{"formula": "amorphous Ti56Ta37Lu7 oxide", "xc": "r2SCAN+rVV10", "remark": "a learned potential made the glass", "harmonic heat capacity (100 K) [J/(g K)]": 0.162, "harmonic heat capacity (150 K) [J/(g K)]": 0.249, "harmonic heat capacity (200 K) [J/(g K)]": 0.318, "harmonic heat capacity (250 K) [J/(g K)]": 0.371, "harmonic heat capacity (300 K) [J/(g K)]": 0.410, "harmonic heat capacity (400 K) [J/(g K)]": 0.462}